DFT results

| formula | space group | system | theory | remark | smallest-magnitude principal value of the ²⁹Si hyperfine tensor [MHz] | intermediate-magnitude principal value of the ²⁹Si hyperfine tensor [MHz] | silicon-29 hyperfine interaction along the principal axis of strongest coupling [MHz] |
|---|---|---|---|---|---|---|---|
| 4H-carborundum | P63mc, No. 186 | oxygen-on-carbon substitution next to a magnesium-on-silicon substitution, 4H polytype, charge +1, spin 1/2, on the hexagonal site of C and the quasi-cubic site of Si, about C1 symmetry, nucleus: Si with 4 C at 1.85 to 1.89 Å, 1.85 Å from the atom with the most spin, the higher in isotropic coupling's size of 2 such | HSE06 | the isotropic part lacks core polarization | 27.2 | 28.9 | 30.5 |